{"compound": "In3Ga3NP4As", "space_group": "P1, No. 1", "method": "PET-OMAD-S (machine-learned potential)", "speed of sound (longitudinal, polycrystalline) [km/s]": 5.034, "S-wave velocity of the polycrystalline material [km/s]": 2.761, "θD^el [K]": 331.0}
{"compound": "Hf5ZrFeAs2", "space_group": "Amm2", "method": "PBEsol", "speed of sound (longitudinal, polycrystalline) [km/s]": 4.576, "S-wave velocity of the polycrystalline material [km/s]": 2.578, "θD^el [K]": 324.3}